DFT results

crystal & case & method & remark & result \\
\hline
Si$_{30}$C$_{10}$O$_{55}$H$_{30}$ model of organosilicate glass (SiCOH) with a methyl-to-silicon ratio of 1:3 & one H2 molecule, lowest-energy solute site in one amorphous cell, centred 3.01 Å from the nearest atom of the solute-free host, minimum solute–host separation r(H–O) = 2.67 Å & rev-vdW-DF2 on r²SCAN+rVV10 geometries & not checked against measurements; the glass is a bond-switching model & incorporation energy relative to the isolated gas species (negative if bound) -0.12 eV \\
an extra Pb atom in amorphous Al2O3 & charge +3, Fermi level at mid-gap, mean over cells' lowest sites & PBEsol on r²SCAN geometries & not checked against measurements; a learned potential made the glass; charge or spin leaves the guest in some cells; the glass settled further in some cells; this method may prefer other sites & formation energy in the Pb-rich limit (bulk Pb reference) 4.25 eV; solution energy relative to a free Pb atom 0.90 eV \\